DFT results

formula & symmetry & theory & result \\
\hline
HfIr$_{6}$Zn$_{5}$ & Cmmm, #65 & DFT (r2SCAN) & ⟨q$_{Bader}$⟩(Hf) 1.85 e; ⟨q$_{Bader}$⟩(Ir) -0.80 e; ⟨q$_{Bader}$⟩(Zn) 0.58 e \\
CaYZnGa & F$\bar{4}$3m, #216 & DFT (r2SCAN) & ⟨q$_{Bader}$⟩(Ca) 1.30 e; ⟨q$_{Bader}$⟩(Y) 1.47 e; ⟨q$_{Bader}$⟩(Zn) -1.11 e; ⟨q$_{Bader}$⟩(Ga) -1.66 e \\
Fe$_{5}$Ti$_{3}$O$_{12}$ & P1, #1 & r²SCAN+U & ⟨q$_{Bader}$⟩(Fe) 1.66 e; ⟨q$_{Bader}$⟩(Ti) 2.36 e; ⟨q$_{Bader}$⟩(O) -1.28 e \\
Pd$_{2}$Ag$_{3}$Au$_{6}$ & C2/m, #12 & DFT (r2SCAN) & ⟨q$_{Bader}$⟩(Pd) 0.00 e; ⟨q$_{Bader}$⟩(Ag) 0.25 e; ⟨q$_{Bader}$⟩(Au) -0.13 e \\